Calculated properties

* orthorhombic Cu$_3$Mo$_{13}$ (space group Amm2), under +2.25% shear between [100] and [001]: DFT (PBEsol) calculated electronic band gap 0.00 eV
* Ga3B3As4Bi2 (space group P3m1): PET-MAD-S 1.6 (machine-learned potential) formation energy 0.09 eV atom⁻¹
* LaNiSn (space group P-62m): MACE-MPA-0 (machine-learned potential) V/N 22.2 A^3/atom
* trigonal InB$_7$P$_6$As$_2$ (space group P3m1): MACE-MPA-0 (machine-learned potential) K$_0$ 76 GPa
* tetragonal KCdPS$_4$ (space group I$\bar{4}$): WC effective mass of electrons 0.60 m_e
* tetragonal Sr$_3$NiN$_2$O (space group P4/mmm): SevenNet-l3i5 (machine-learned potential) (remark: not the ground state) K$_0$ 71 GPa
* orthorhombic BWO (space group Aea2), -1% equibiaxial strain in (100): DD-RSH-CAM calculated direct band gap 4.075 eV
* tetragonal Mg$_2$ZrCu (space group P4/mmm): SevenNet-l3i5 (machine-learned potential) (remark: without LO-TO splitting) highest phonon wavenumber at q = 0 (without LO–TO splitting) 258 cm^-1